DFT results

K2NaLiPbO4 (Cm) by PBEsol (remark: doubtful) => hole mass (harmonic mean over directions) 3.600 m_e
SnO2 (P-3m1), two-dimensional (2D) nanosheet, 3 layers by LDA (remark: doubtful) => hole mass (harmonic mean over directions) 5.196 m_e
AgNbO3 (P21/c) by PBEsol (remark: doubtful) => hole mass (harmonic mean over directions) 1.832 m_e
ordered Cs2Te2.5Se0.5 (Cm) by PBEsol => hole mass (harmonic mean over directions) 0.385 m_e, energy of mixing from Cs2Te3 and Cs2Se3 in the Cmc21 structure 24.84 meV/atom